1. hexagonal GaN, nearest-neighbor Va_Ga–In_Ga pair, charge 0, spin 3/2, about Cs symmetry, nucleus: Ga with 4 N at 1.93 to 1.94 Å, 3.91 Å from the atom with the most spin, mean of 2 alike: PBEsol on HSE06 geometries quadrupole coupling eQVzz/h of ⁶⁹Ga 5.99 MHz, net spin on the atom (in its Voronoi cell) 0.002 electrons